First-principles data

1. Au4NI (I-4m2): DFT-r2SCAN lattice parameter a 7.307 angstrom, unit cell dimension c 4.486 angstrom, volumetric mass density 12.88 g cm⁻³, average nearest-neighbour interatomic distance 2.239 angstrom, min. internuclear distance 2.116 angstrom